First-principles data

Q: What does r2SCAN give for P substituting for C in TaC [I4/mmm] (under -1.6% of biaxial strain in the (001) plane, 1 in 16)?
A: The DOS near E$_F$ (about ±0.4 eV) is 0.278 states/eV per atom.

Q: What does PBEsol give for Hf on the Ti site (site 2 of 3) in rhombohedral Ta$_4$Ti$_3$C$_7$ [R3m] (11.1% Hf)?
A: The DOS near E$_F$ (about ±0.4 eV) is 0.282 states/eV per atom.

Q: What does r2SCAN give for In on the Ge site in hexagonal Mn$_6$Ge$_2$P [P-62m] (1 in 6)?
A: The DOS near E$_F$ (about ±0.4 eV) is 0.506 states/eV per atom, the spin polarisation near the Fermi level is -37.86 %, the total magnetization of the cell is 51.22 Bohr magnetons and the highest spin moment of any atom is 3.284 Bohr magnetons.

Task: estimate the r2SCAN+D3(BJ) result for Bi on the Mo site (next to 6 S) in monoclinic NbMo$_3$S$_7$Se [Pm] (1 in 6).
Answer: DOS near E$_F$ (about ±0.4 eV) 0.187 states/eV per atom

Task: estimate the r2SCAN+SOC result for Ta3W5C3N5 [Pm].
Answer: DOS near E$_F$ (about ±0.4 eV) 0.400 states/eV per atom

Q: What does PBEsol give for a neutral Fe-on-La antisite in rhombohedral La$_2$FeZnO$_6$ [R-3] (40-atom cell)?
A: The DOS near E$_F$ (about ±0.4 eV) is 0.362 states/eV per atom, the spin polarisation near the Fermi level is -97.80 %, the total magnetization of the cell is 13 Bohr magnetons and the highest spin moment of any atom is 3.735 Bohr magnetons.

Q: What does PBEsol give for iron incorporated on the copper sublattice in orthorhombic LaScCu4 [Cmmm] (1 out of 16)?
A: The DOS near E$_F$ (about ±0.4 eV) is 0.760 states/eV per atom, the spin polarisation near the Fermi level is -12.97 %, the total magnetization of the cell is 1.047 Bohr magnetons and the highest spin moment of any atom is 1.604 Bohr magnetons.

Task: estimate the PBEsol result for a neutral Ag vacancy defect in cubic ScAg$_2$In [Fm-3m] (64-atom cell) (remark: doubtful).
Answer: DOS near E$_F$ (about ±0.4 eV) 0.457 states/eV per atom

Task: estimate the SCAN+rVV10 result for Zr on the Ta site in cubic Ta$_3$Al [Pm-3n] (1 in 24).
Answer: DOS near E$_F$ (about ±0.4 eV) 1.132 states/eV per atom

Q: What does BEEF-vdW give for rhombohedral TaS$_2$ [R-3m]?
A: The DOS near E$_F$ (about ±0.4 eV) is 0.454 states/eV per atom.

Q: What does r2SCAN give for a neutral S-on-Se antisite in Y4Se3S [Pm-3m] (32-atom cell)?
A: The DOS near E$_F$ (about ±0.4 eV) is 0.484 states/eV per atom.

Task: estimate the LDA result for a neutral Al-on-Hf antisite in orthorhombic YHfNi$_2$Al$_4$ [Amm2] (32-atom cell).
Answer: DOS near E$_F$ (about ±0.4 eV) 0.383 states/eV per atom

Task: estimate the r2SCAN+rVV10 result for Pd on the Ir site (13-fold site) in orthorhombic Ti$_5$MnIr$_6$ [Immm] (1 in 12).
Answer: DOS near E$_F$ (about ±0.4 eV) 0.640 states/eV per atom, spin polarisation near the Fermi level -14.62 %, total magnetization of the cell 5.801 Bohr magnetons and highest spin moment of any atom 3.836 Bohr magnetons

Task: estimate the SOGGA result for tetragonal YTe$_2$ [P4/nmm] (remark: doubtful).
Answer: DOS near E$_F$ (about ±0.4 eV) 0.167 states/eV per atom

Task: estimate the PBEsol result for a neutral La-on-Ru antisite (next to 3 In and 6 La) in LaRuIn [P31m] (27-atom cell).
Answer: DOS near E$_F$ (about ±0.4 eV) 0.752 states/eV per atom

Q: What does vdW-DF3-opt1 give for InAuCuBi [P3m1]?
A: The DOS near E$_F$ (about ±0.4 eV) is 0.383 states/eV per atom.

Q: What does HSE06 give for a neutral Zn-on-La antisite in tetragonal LaZn$_2$Al$_2$ [I4/mmm] (25-atom cell)?
A: The DOS near E$_F$ (about ±0.4 eV) is 0.275 states/eV per atom.

Q: What does BEEF-vdW give for Sc on the Zr site in rhombohedral Zr$_2$FeAl$_3$ [R-3m] (1 in 8)?
A: The DOS near E$_F$ (about ±0.4 eV) is 0.908 states/eV per atom, the spin polarisation near the Fermi level is -8.18 %, the total magnetization of the cell is 6.017 Bohr magnetons and the highest spin moment of any atom is 2.005 Bohr magnetons.

Task: estimate the r2SCAN result for monoclinic Fe$_3$RuP$_4$ [C2].
Answer: DOS near E$_F$ (about ±0.4 eV) 0.547 states/eV per atom, VRH shear modulus G 77.74 GPa, Young's modulus (Voigt–Reuss–Hill average) 207.8 GPa, highest zone-center phonon frequency of the computed cell 464.1 cm^-1, excess enthalpy over a mechanical mixture of Immm RuP and Immm FeP 28.95 meV/atom and polycrystalline Poisson's ratio ν (Hill average) 0.337

Task: estimate the r2SCAN result for cubic Cs$_2$LiCdF$_6$ [Fm-3m].
Answer: DOS near E$_F$ (about ±0.4 eV) 0.965 states/eV per atom

Q: What does HSE12s give for NbPdSi [Pnma]?
A: The DOS near E$_F$ (about ±0.4 eV) is 0.438 states/eV per atom.

Task: estimate the r2SCAN+rVV10 result for Li substituting for V in V2GaC [P63/mmc] (1 in 16).
Answer: DOS near E$_F$ (about ±0.4 eV) 0.525 states/eV per atom

Task: estimate the HSE06 result for a neutral Hf-on-Co antisite (9-fold site) in trigonal HfCoAl [P31m] (27-atom cell).
Answer: DOS near E$_F$ (about ±0.4 eV) 0.446 states/eV per atom

Q: What does r2SCAN give for Te on the S site (next to 1 Ag and 3 In) in orthorhombic AgInS$_2$ [Pmn2$_1$] (1 in 16)?
A: The DOS near E$_F$ (about ±0.4 eV) is 0.052 states/eV per atom.